Calculated properties

Ga4Al2SbAs5 (#5) was studied in r²SCAN, where its average distance d_avg from Sb to the 6 nearest atoms equals 2.885 Å and its average distance d_avg from As to the 6 nearest atoms equals 2.755 Å.
BiSb3Si2O10 (#1) was studied in GGA-PBEsol, where its average distance d_avg from Sb to the 6 nearest atoms equals 2.327 Å.
Within r²SCAN, Y6Sb3AsSe2 (#5) is found to have an average distance d_avg from Sb to the 6 nearest atoms of 3.037 Å and an average distance d_avg from As to the 6 nearest atoms of 2.917 Å.
Within r2SCAN+D3(BJ), SbAs3S2Se4 (#8) is found to have an average distance d_avg from Sb to the 6 nearest atoms of 2.857 Å and an average distance d_avg from As to the 6 nearest atoms of 2.724 Å.